When an O atom (bonded to 3 In and 1 Zn; 2.92 Å from the defect) at an O vacancy (charge +2; the missing O was bonded to 4 In; nearest metals In at 2.3 Å, In at 2.4 Å, In at 2.5 Å, In at 2.8 Å and Zn at 3.4 Å) in a-InZnO (In:Zn = 2:1) is calculated with HSE06 on r2SCAN geometries (remark: such values missed their lab check; a learned potential made the glass; the sign means little, as η is near 1), the quadrupole coupling C_Q of ¹⁷O is 3.34 MHz.